Simulation summary

compound, symmetry, system, experiment, method, remark, result
BeCu2SnTe4, I-4, "-2.4% uniaxial strain along [100], other dimensions held", -, HSE06 hybrid DFT, -, computed min. direct gap 1.077 eV; strain energy 3.787 meV/atom; uniaxial normal stress (compression negative) -1.880 GPa
Nb7Ir, "I4/mmm, No. 139", -, -, DFT-LDA, -, DOS within ~0.2 eV of E_F 0.693 states/eV per atom
SiN2, Pa-3, "+2.4% biaxial strain in the (001) plane, other dimensions held", -, TASK, -, computed band gap 5.95 eV
Ba3Hf2S7, "I4/mmm, No. 139", -, -, DFT (PBEsol), without LO-TO splitting, highest-frequency Γ mode without LO–TO splitting 383 1/cm
kesterite-type Cu2ZnSnS4, -, +3.6% biaxial strain in the (001) plane, -, PET-OMAD-S (machine-learned potential), -, lowest optical-branch frequency at the BZ center (negative for an imaginary mode) 73.54 1/cm
Au3Pd2In, "P-6m2, No. 187", -, -, PBEsol+DMFT, -, largest long-lived d-shell local moment in the paramagnetic state 0.006 Bohr magnetons; largest instantaneous d-shell magnetic moment 0.632 Bohr magnetons; quasiparticle mass enhancement 1/Z 1.013
NaHgTe, "C2/m, No. 12", -, -, DFT (PBEsol), doubtful, "orientationally averaged electronic relative permittivity ε_r,∞ 9.169; n_avg (long-wavelength limit, mean over directions) 3.028"
Ba2Sr3Pd, "Immm, No. 71", -1.6% biaxial strain in the (001) plane, -, r2SCAN meta-GGA, -, V/N 50.0 Å3/atom
Sc2S2Se, "Immm, No. 71", -, -, mTASK, -, reciprocal of the direction-averaged inverse hole effective mass 0.391 m0
ScTeH, "P-6m2, No. 187", -, -, PET-OMat-S (machine-learned potential), -, bulk modulus K 73 GPa
HfSe3, "P21/m, No. 11", -0.75% uniaxial strain along [010], "unstrained HfSe3 (type B, P21/m): highest zone-centre phonon = 296 cm⁻¹ (Ag diatomic stretching mode, Raman scattering)", r²SCAN+D3(BJ), without LO-TO splitting, highest-frequency Γ mode without LO–TO splitting 293 1/cm
RbLiHgF6, "P312, No. 149", -, -, PET-MAD-S 1.6 (machine-learned potential), -, formation enthalpy -1.96 eV atom⁻¹